Al3Sc (space group Pm-3m, cubic), Ir_Sc center | RPBE on r2SCAN geometries (remark: not checked against measurements) | defect formation energy of dissolved Ir, chemical potentials fixed by bulk Ir and bulk Sc 1.13 eV
additional Mo atom in phosphosilicate glass (PSG) containing one P atom for every eight Si atoms, q = +1, midgap Fermi level, mean over the most stable site in each supercell | HSE06 on r2SCAN geometries (remark: not checked against measurements; the glass is a bond-switching model; this method may prefer other sites) | solution energy relative to a free Mo atom -1.99 eV
a-Si:H with C_H = 10 at.% (simulation cell: H12Si108), one CO molecule, lowest-energy interstitial site of one cell, centre 2.34 Å from the nearest pristine host atom, shortest contact with the host C···H 2.35 Å | r2SCAN on r2SCAN+rVV10 geometries (remark: not checked against measurements; a learned potential made the glass; for the intact gas, which may also react with the glass) | gas insertion energy E_ins (w.r.t. the free gas, negative for binding) 0.22 eV
borophosphosilicate glass (Si28B6P4O75, B:P:Si = 3:2:14), one triplet O2 molecule, lowest-energy solute site in one amorphous cell, centred 2.84 Å from the nearest atom of the solute-free host, minimum solute–host separation r(O–O) = 2.87 Å | r2SCAN+rVV10 (remark: not checked against measurements; the glass is a bond-switching model; the search can miss sites where the gas takes an electron or reacts) | gas insertion energy E_ins (w.r.t. the free gas, negative for binding) -0.25 eV | ZPE correction to E_sol 0.03 eV
an extra In atom in amorphous SiO2 of low density, charge 0, mean over cells' lowest sites | r2SCAN+rVV10 on r2SCAN geometries (remark: not checked against measurements; the glass is a bond-switching model) | formation energy with μ_In = E(bulk In) 2.05 eV | solution energy relative to a free In atom -0.60 eV
interstitially incorporated Zn in amorphous Si4O5N2, q = +2, midgap Fermi level, mean over the most stable site in each supercell | PBEsol on r2SCAN geometries (remark: not checked against measurements; a learned potential made the glass) | formation energy with μ_Zn = E(bulk Zn) 2.33 eV | solution energy relative to a free Zn atom 0.74 eV
an extra Rb atom in amorphous Si3N4, charge +1, Fermi level at mid-gap, mean over cells' lowest sites | r2SCAN+rVV10 on r2SCAN geometries (remark: not checked against measurements; a learned potential made the glass; the guest binds to a flaw of the glass in some cells; the glass settled further in some cells) | formation energy with μ_Rb = E(bulk Rb) -0.41 eV | solution energy relative to a free Rb atom -1.24 eV
Si2W (space group I4/mmm, tetragonal), Co_W center | optB86b-vdW on r2SCAN geometries (remark: not checked against measurements; may not be converged with the cell's size; the lone guest isn't fully relaxed) | defect formation energy of dissolved Co, chemical potentials fixed by bulk Co and bulk W 1.48 eV
Ti (space group P63/mmc), C trapped at a vacancy, C next to 6 Ti, including the vacancy's formation, C taken from diamond | RPBE on rescaled r2SCAN geometries (remark: not checked against measurements; a site further from the vacancy may bind it more) | E_sol (no ZPE) 0.37 eV
Pd2Si (space group P-62m, hexagonal), fluorine trapped by the silicon vacancy, the lowest of the inequivalent Si sites, F next to 1 Si, host Si displaced off the lattice sites, including the vacancy's formation, F taken from HF with release of H2, removed Si referred to the pure element | RPBE on rescaled r2SCAN geometries (remark: not checked against measurements) | E_sol (no ZPE) 3.31 eV | solution energy including r2SCAN zero-point energy 3.25 eV
vitreous AlN, one Kr atom, lowest-energy interstitial site of one cell, centre 1.98 Å from the nearest pristine host atom, shortest contact with the host Kr···N 2.63 Å | r2SCAN on r2SCAN+rVV10 geometries (remark: not checked against measurements; a learned potential made the glass; bonds of the glass change) | gas insertion energy E_ins (w.r.t. the free gas, negative for binding) 3.61 eV
Pt (space group Fm-3m), interstitial C, most stable site, C next to 4 Pt, C taken from diamond | r2SCAN+rVV10 on rescaled r2SCAN geometries (remark: the same calculation in r2SCAN missed its lab check on heats of solution; run without spin, though r2SCAN would give the crystal moments) | E_sol (no ZPE) 1.70 eV
hydrogen-free a-SiOC containing 9 at.% carbon (Si42C10O64 cell), one H2 molecule, lowest-energy interstitial site of one cell, centre 2.94 Å from the nearest pristine host atom, shortest contact with the host H···O 2.59 Å | r2SCAN on r2SCAN+rVV10 geometries (remark: not checked against measurements; the glass is a bond-switching model) | gas insertion energy E_ins (w.r.t. the free gas, negative for binding) -0.05 eV
NZr (space group Fm-3m, cubic), Pt_i center | optB86b-vdW on r2SCAN geometries (remark: not checked against measurements; it pushes an atom of N off its site) | heat of solution of Pt from bulk platinum 8.30 eV
C2SiTi3 (space group P6_3/mmc, hexagonal), Co_C center | RPBE on r2SCAN geometries (remark: not checked against measurements) | heat of solution of cobalt (references: bulk Co, diamond-phase carbon) 4.18 eV
an extra Tl atom in amorphous SiO2, charge +3, Fermi level at mid-gap, mean over cells' lowest sites | r2SCAN+rVV10 on r2SCAN geometries (remark: not checked against measurements; a learned potential made the glass) | formation energy with μ_Tl = E(bulk Tl) 8.70 eV | solution energy relative to a free Tl atom 6.35 eV
one excess Mo atom in amorphous Si-rich silicon nitride (SiN) hydrogenated to 13 at.% H, q = +1, midgap Fermi level, mean over the most stable site in each supercell | PBEsol on r2SCAN geometries (remark: not checked against measurements; the glass is a bond-switching model; this method may prefer other sites) | formation energy with μ_Mo = E(bulk Mo) 2.65 eV | solution energy relative to a free Mo atom -4.47 eV
organosilicate glass (SiCOH) with two methyl groups to three Si (modelled as Si27C18O45H54), one Ar atom, at one cell's lowest site, centred 2.81 Å from the nearest atom of the undisturbed glass, closest contact Ar to H 2.90 Å | PBE0-D3(BJ) on r2SCAN+rVV10 geometries (remark: not checked against measurements; the glass is a bond-switching model) | gas insertion energy E_ins (w.r.t. the free gas, negative for binding) -0.17 eV
TiB2 (space group P6/mmm), Si on B's site | PBEsol on r2SCAN geometries (remark: not checked against measurements; may not be converged with the cell's size) | defect formation energy of dissolved Si, chemical potentials fixed by bulk Si and bulk B 3.01 eV
NTi (space group Fm-3m, cubic), Ni_Ti center, element-rich limits at μ_i = μ_i(pure element) or where a vacancy formation energy reaches zero, other compounds neglected | r²SCAN (remark: not checked against measurements; may not be converged with the cell's size) | Ni impurity formation energy in the Ti-rich limit, referenced to bulk Ni 3.33 eV | Ni impurity formation energy in the N-rich limit, referenced to bulk Ni 1.12 eV
RuTi (space group Pm-3m), Cu on Ti's site, rich limits set by the pure elements or spontaneous vacancies, ignoring other compounds | PBEsol on r2SCAN geometries (remark: not checked against measurements; may not be converged with the cell's size) | Cu impurity formation energy in the Ru-rich limit, referenced to bulk Cu 0.27 eV | Cu impurity formation energy in the Ti-rich limit, referenced to bulk Cu 1.78 eV
vitreous Si4O5N2, one He atom, lowest-energy interstitial site of one cell, centre 2.82 Å from the nearest pristine host atom, shortest contact with the host He···O 2.83 Å | r2SCAN on r2SCAN+rVV10 geometries (remark: not checked against measurements; a learned potential made the glass) | gas insertion energy E_ins (w.r.t. the free gas, negative for binding) 0.01 eV
MoP (space group P-6m2, hexagonal), Al_P center, element-rich limits at μ_i = μ_i(pure element) or where a vacancy formation energy reaches zero, other compounds neglected | PBEsol on r2SCAN geometries (remark: not checked against measurements) | Al impurity formation energy in the Mo-rich limit, referenced to bulk Al 0.31 eV | Al impurity formation energy in the P-rich limit, referenced to bulk Al 1.83 eV
a-C:H with 36 at.% H (modeled as C96H54), one Xe atom, lowest-energy interstitial site of one cell, centre 2.94 Å from the nearest pristine host atom, shortest contact with the host Xe···H 2.96 Å | r2SCAN on r2SCAN+rVV10 geometries (remark: not checked against measurements; the glass is a bond-switching model) | gas insertion energy E_ins (w.r.t. the free gas, negative for binding) -0.03 eV
interstitially incorporated Y in amorphous Si3N4, q = +3, midgap Fermi level, mean over the most stable site in each supercell | PBEsol on r2SCAN geometries (remark: not checked against measurements; a learned potential made the glass; the guest binds to a flaw of the glass in some cells; the glass settled further in some cells) | formation energy with μ_Y = E(bulk Y) -0.23 eV | solution energy relative to a free Y atom -4.84 eV
Ir (space group Fm-3m, cubic), O bound to a monovacancy, oxygen uptake from H2O with H2 evolution, at a site bordered by 3 Ir, counting the cost of creating the vacancy | PBEsol on rescaled r2SCAN geometries (remark: not checked against measurements) | E_sol (no ZPE) 4.61 eV | solution energy including r2SCAN zero-point energy 4.41 eV
Al2Cu (space group I4/mcm, tetragonal), Ta_Cu center | RPBE on r2SCAN geometries (remark: not checked against measurements) | defect formation energy of dissolved Ta, chemical potentials fixed by bulk Ta and bulk Cu 1.81 eV
NTi2 (space group P4_2/mnm, tetragonal), Cu_i center | RPBE on r2SCAN geometries (remark: not checked against measurements) | heat of solution of Cu from bulk copper 3.33 eV
Si3Ti5 (space group P6_3/mcm, hexagonal), Cu_Si center, element-rich limits at μ_i = μ_i(pure element) or where a vacancy formation energy reaches zero, other compounds neglected | optB86b-vdW on r2SCAN geometries (remark: not checked against measurements) | Cu impurity formation energy in the Ti-rich limit, referenced to bulk Cu 0.06 eV | Cu impurity formation energy in the Si-rich limit, referenced to bulk Cu 2.13 eV
CNTi2 (space group I4_1/amd, tetragonal), hydrogen trapped by the carbon vacancy, H coordinated to 6 Ti, one N atom shifted from its own site onto the C sublattice, vacancy formation energy included, H referenced to H2 gas and removed C to elemental C | r²SCAN (remark: not checked against measurements) | E_sol (no ZPE) 0.74 eV | ZPE-corrected solution energy 0.75 eV
non-crystalline SiOCN with 11 atom % H (represented by Si40O40N18C10H14), one Kr atom, lowest-energy interstitial site of one cell, centre 2.99 Å from the nearest pristine host atom, shortest contact with the host Kr···H 3.00 Å | r2SCAN+rVV10 (remark: not checked against measurements; the glass is a bond-switching model) | gas insertion energy E_ins (w.r.t. the free gas, negative for binding) -0.32 eV | ZPE correction to E_sol 0.01 eV
Mo2N (space group I4_1/amd, tetragonal), Ta_Mo center | RPBE on r2SCAN geometries (remark: not checked against measurements; the host's order may not be its lowest; the perfect host can distort, which makes this less sure; the ideal crystal is unstable in this method) | defect formation energy of dissolved Ta, chemical potentials fixed by bulk Ta and bulk Mo -1.04 eV